r²SCAN+rVV10 run on LiMnP₂S₆ (C2) finished: hole density of states mass = 2.3 m_e, effective density of valence states at 300 K = 8.5e+19 per cm³, distance to the next valence band of its spin = 0.76 eV
r²SCAN+U+rVV10 run on Co₂(CO₃)Cl₂ (P2₁/m) finished: hole density of states mass = 15 m_e, effective density of valence states at 300 K = 1.4e+21 per cm³, distance to the next valence band of its spin = 0.00 eV
r²SCAN+rVV10 run on GdDyBr₆ (C2) finished: hole density of states mass = 1.4 m_e, effective density of valence states at 300 K = 4.1e+19 per cm³, distance to the next valence band of its spin = 0.14 eV, distance to the valence top of the other spin = 0.10 eV
r²SCAN+rVV10 run on InSn₂SbSe₅ (Cmc2₁) finished: hole density of states mass = 2.1 m_e, effective density of valence states at 300 K = 7.9e+19 per cm³, distance to the next valence band = 0.06 eV
r²SCAN+U+rVV10 run on Mn2SiO3(OH)2·H2O (Pca21) finished: hole density of states mass = 18 m_e, effective density of valence states at 300 K = 1.9e+21 per cm³, distance to the next valence band of its spin = 0.00 eV
r²SCAN+rVV10 run on Bi₂SbS₄I (C2/m) finished: hole density of states mass = 0.62 m_e, effective density of valence states at 300 K = 1.2e+19 per cm³, distance to the next valence band = 0.58 eV
r²SCAN+rVV10 run on ZrTeS₄ (P2/m) finished: hole density of states mass = 0.46 m_e, effective density of valence states at 300 K = 7.9e+18 per cm³, distance to the next valence band = 0.65 eV
r²SCAN+rVV10 run on USbS₄ (P2/m) finished: hole density of states mass = 3.0 m_e, effective density of valence states at 300 K = 1.3e+20 per cm³, distance to the next valence band of its spin = 0.00 eV
r²SCAN+rVV10 run on Ge₄SeS₃ (P1̄) finished: hole density of states mass = 1.2 m_e, effective density of valence states at 300 K = 3.5e+19 per cm³, distance to the next valence band = 0.59 eV
r²SCAN+rVV10 run on ZnTeI (C2/m) finished: hole density of states mass = 0.91 m_e, effective density of valence states at 300 K = 2.2e+19 per cm³, distance to the next valence band = 0.63 eV
r²SCAN+rVV10 run on C₈H₂₄La₂O₂₀P₄ (P1̄) finished: hole density of states mass = 15 m_e, effective density of valence states at 300 K = 1.4e+21 per cm³, distance to the next valence band = 0.59 eV
r²SCAN+rVV10 run on C₁₄H₈AgN₃O₃ (P1̄) finished: hole density of states mass = 11 m_e, effective density of valence states at 300 K = 8.8e+20 per cm³, distance to the next valence band = 0.02 eV
r²SCAN+rVV10 run on CdAtBr (P2₁/m) finished: hole density of states mass = 1.3 m_e, effective density of valence states at 300 K = 3.9e+19 per cm³, distance to the next valence band = 0.32 eV
r²SCAN+rVV10 run on BiGaS₃ (Ama2) finished: hole density of states mass = 2.5 m_e, effective density of valence states at 300 K = 1e+20 per cm³, distance to the next valence band = 0.16 eV
r²SCAN+rVV10 run on C₁₀H₆AgNO₂ (C2/c) finished: hole density of states mass = 14 m_e, effective density of valence states at 300 K = 1.4e+21 per cm³, distance to the next valence band = 0.00 eV
r²SCAN+rVV10 run on Cu₂TiSe₃ (P2₁/m) finished: hole density of states mass = 3.0 m_e, effective density of valence states at 300 K = 1.3e+20 per cm³, distance to the next valence band = 0.20 eV